Computed values

Calculations on the (10-10) surface of Ag2CrO2 [P-3m1] (10.1 Å film) with HSE06 yield a calculated band gap of 0.00 eV.
Calculations on Zr3Ti3Sn2Pb [P-62m] with HSE03+SOC yield a calculated band gap of 0.00 eV.
With v2-sregTM, we obtain for a (010)-oriented surface of FeRhS4 [P21/c] (11.0 Å thick film) a calculated band gap of 0.00 eV.
Calculations on Hf2CoNiSi4 [Pm] with HSE06 yield a calculated band gap of 0.00 eV.
With LC-ωPBE, we obtain for Rb2MgClBr3 [Immm] a calculated band gap of 10.47 eV.
Calculations on the (111) surface of Li2PtH6 [Fm-3m] (11.4 Å film) with PBEsol yield a calculated band gap of 2.94 eV.
With HSE06, we obtain for Cs5CuBi2 [R-3m] a calculated band gap of 0.90 eV.
Calculations on the (11-20) surface of Ni2CuAl5 [R3m] (4.2 Å film) with HSE03 yield a calculated band gap of 0.00 eV.
With r2SCAN+D3(BJ)-ATM, we obtain for SrScPd2Al [I-4m2] a calculated band gap of 0.00 eV.
Calculations on the (010) surface of Bi5Sb7 [Cm] (13.2 Å film) with PBEsol (remark: doubtful: the gap is so narrow that the bands may be crossed or inverted) yield a calculated band gap of 0.12 eV.
With PBEsol, we obtain for CdZn3Se3Te [R3m] a calculated band gap of 0.76 eV.
With BEEF-vdW, we obtain for a (110)-oriented surface of Sc5CoAg4 [P4/mmm] (4.6 Å thick film) a calculated band gap of 0.00 eV.